First-principles data

* orthorhombic ClHfI₂ (Amm2, No. 38): the learned potential PET-MAD, at its own relaxed structure and not DFT's volume, as a learned potential alone relaxes it 38.02 Å³ per atom, formation energy, as a learned potential alone relaxes it -1.330 eV per atom, energy above rivals, as a learned potential alone relaxes it 15 meV per atom
* orthorhombic B₂Co₂Hf (Fddd, No. 70): the learned potential PET-OMATPES, at its own relaxed structure and not DFT's volume, as a learned potential alone relaxes it 10.74 Å³ per atom, formation energy, as a learned potential alone relaxes it -0.448 eV per atom, energy above rivals, as a learned potential alone relaxes it 203 meV per atom
* Li3SbS4 (Cc): a learned potential, which relaxed it where DFT didn't volume, as a learned potential alone relaxes it 20.79 Å³ per atom, formation energy, as a learned potential alone relaxes it -0.964 eV per atom, energy above rivals, as a learned potential alone relaxes it 59 meV per atom
* K2Bi4O9 (Cm): the learned potential PET-MAD, at its own relaxed structure and not DFT's volume, as a learned potential alone relaxes it 15.87 Å³ per atom, formation energy, as a learned potential alone relaxes it -1.256 eV per atom, energy above rivals, as a learned potential alone relaxes it 35 meV per atom
* monoclinic Be₃Co₂Si (C2, No. 5): a learned potential, which relaxed it where DFT didn't volume, as a learned potential alone relaxes it 9.06 Å³ per atom, formation energy, as a learned potential alone relaxes it -0.367 eV per atom, energy above rivals, as a learned potential alone relaxes it 11 meV per atom
* hexagonal KSe₃Ta (P6₃mc, No. 186): a learned potential, which relaxed it where DFT didn't volume, as a learned potential alone relaxes it 27.37 Å³ per atom, formation energy, as a learned potential alone relaxes it -1.043 eV per atom, energy above rivals, as a learned potential alone relaxes it 33 meV per atom
* tetragonal BaH₇NaRu (P4̄2₁m, No. 113): the learned potential PET-MAD, at its own relaxed structure and not DFT's volume, as a learned potential alone relaxes it 12.25 Å³ per atom, formation energy, as a learned potential alone relaxes it -0.436 eV per atom, energy above rivals, as a learned potential alone relaxes it -6 meV per atom
* orthorhombic CuO₆Pa₂ (Immm, No. 71): the learned potential PET-MAD, at its own relaxed structure and not DFT's volume, as a learned potential alone relaxes it 14.75 Å³ per atom, formation energy, as a learned potential alone relaxes it -3.114 eV per atom, energy above rivals, as a learned potential alone relaxes it 54 meV per atom